DFT results

Within PBEsol on HSE06 geometries, an arsenic-on-gallium antisite in ZB GaAs (charge +1, spin 1/2, about Td symmetry, nucleus: As with 4 Ga at 2.45 to 2.46 Å, 3.94 Å from the atom with the most spin, mean of 12 alike) (remark: the isotropic part lacks core polarization; in a test radical the isotropic part was over 25% off the all-electron value) is found to have an isotropic part of the ⁷⁵As hyperfine interaction of 20.4 MHz and a ⁷⁵As anisotropic HFCC (A∥ − A_iso)/2 of 2.97 MHz.
Within HSE06 hybrid DFT, a pair made of a silicon vacancy and arsenic replacing silicon in α-quartz SiO2 [P3_221, no. 154] (charge 0, spin 1/2, about C1 symmetry, nucleus: As with 4 O at 1.60 to 1.73 Å, part of the defect, 3.85 Å from the atom with the most spin) (remark: the isotropic part lacks core polarization; in a test radical the isotropic part was over 25% off the all-electron value) is found to have an isotropic part of the ⁷⁵As hyperfine interaction of -0.50 MHz and a ⁷⁵As anisotropic HFCC (A∥ − A_iso)/2 of 0.23 MHz.